Computed values

CdHgZn2S4 (Cm), (010) surface, 3.9 Å film
functional: PBE+D3
remark: doubtful: it includes the strain energy of another functional's geometry
specific surface energy: 0.41 J/m^2

(010) Al₂Cu surface (Cmcm, No. 63), film thickness 5.8 Å
functional: PBEsol
specific surface energy: 1.30 J/m^2

(100) GaAl₂Sb₂As surface (Imm2, No. 44), film thickness 8.6 Å
functional: PET-MAD-S 1.6 (machine-learned potential)
specific surface energy: 0.64 J/m^2

(001) B20 MnGe surface, film thickness 4.7 Å
functional: PET-OMat-S (machine-learned potential)
remark: doubtful
specific surface energy: 1.12 J/m^2